RbLiMgSe2 (space group I-4m2) by MACE-MPA-0+D3(BJ) (machine-learned potential) -> formation energy -1.33 eV per atom
CuY2ScN (space group P4/mmm) by PBEsol -> formation energy -0.79 eV per atom
KIrF6 (space group R-3m) by WC -> formation energy -1.92 eV per atom
Na2ThAu2Se4 (space group C2/m) by HSE06 (remark: doubtful: it includes the strain energy of another functional's geometry) -> formation energy -1.08 eV per atom
Ag2HgGeSe2Te2 (space group Fmm2) by LDA -> formation energy -0.08 eV per atom
Ti3NbAl2 (space group P-3m1) by HSE06 -> formation energy -0.37 eV per atom
NaHg2GaTe4 (space group I-42m) by MACE-MPA-0 (machine-learned potential) -> formation energy -0.39 eV per atom
SrMgPd6 (space group P4/mmm) by LDA -> formation energy -0.39 eV per atom
BaCdCuAs2 (space group I-4m2) by HSE06 -> formation energy -0.59 eV per atom
Hf2Te5Se (space group Pm) by r2SCAN+D3(BJ) -> formation energy -0.79 eV per atom
ZnHgSe2 (space group Cmmm) by vdW-DF3-opt2 -> formation energy -0.33 eV per atom
Hg2Zn2TeS3 (space group Cm) by SevenNet-0 (machine-learned potential) -> formation energy -0.39 eV per atom
RbSnH (space group P2_1/m) by PBEsol -> formation energy -0.23 eV per atom
BaLaZn3In (space group P3m1) by vdW-DF2 -> formation energy -0.43 eV per atom
Ge4SSe2Te (space group P4mm) by r2SCAN -> formation energy -0.09 eV per atom
Sr4CoAu (space group P4/mmm) by rev-vdW-DF2 -> formation energy -0.07 eV per atom
KCdP (space group P6_3/mmc) by r2SCAN -> formation energy -0.48 eV per atom
IrCuAl4 (space group P4/mcc) by PET-MAD-S 1.6 (machine-learned potential) -> formation energy -0.39 eV per atom
Ag2SnTeO6 (space group R3) by HSE06 -> formation energy -0.91 eV per atom
CsAuZnTe2 (space group Cmme) by HSE06 -> formation energy -0.72 eV per atom
Ge2BiAsSe5 (space group Cm) by HSE06 -> formation energy -0.16 eV per atom
Zn8Se3Te5 (space group P3m1) by HSE06 (remark: doubtful: it includes the strain energy of another functional's geometry) -> formation energy -0.68 eV per atom
Cd3ZnO4 (space group I4/mmm) by LDA (remark: doubtful: it includes the strain energy of another functional's geometry) -> formation energy -1.28 eV per atom
CdAl4Sb4Te (space group R3m) by mBEEF -> formation energy -0.33 eV per atom
Nb2W2MoC5 (space group P3m1) by PBEsol -> formation energy -0.22 eV per atom
LiTiNO (space group P-6m2) by RPA@r2SCAN -> formation energy -1.99 eV per atom
B5Al3P5As3 (space group P3m1) by PET-OMAD-S (machine-learned potential) -> formation energy -0.13 eV per atom
TiPt4Al3 (space group P4/mmm) by r2SCAN+SOC -> formation energy -0.97 eV per atom
Zr4MgSn (space group I422) by PBEsol -> formation energy -0.15 eV per atom
Nb4TeS7 (space group P3m1) by rSCAN (remark: doubtful: it includes the strain energy of another functional's geometry) -> formation energy -1.05 eV per atom
YCu4Ag (space group F-43m) by vdW-DF3-opt1 -> formation energy -0.26 eV per atom
TaW2MoN4 (space group Pmm2) by PET-MAD-S 1.6 (machine-learned potential) -> formation energy -0.52 eV per atom